{"compound": "tetragonal NiCa2O4", "space_group": "I4/mmm", "system": "opposite spins on successive (101) layers", "method": "DFT-r2SCAN", "ρ [g/cm3]": 4.226, "mean nearest-neighbour distance [angstrom]": 1.993}
{"compound": "LaPd5", "space_group": "F-43m", "method": "DFT-r2SCAN", "ρ [g/cm3]": 10.31, "mean nearest-neighbour distance [angstrom]": 2.820, "lattice parameter a [angstrom]": 7.562, "first-shell ⟨d⟩ at the Pd site [angstrom]": 2.872}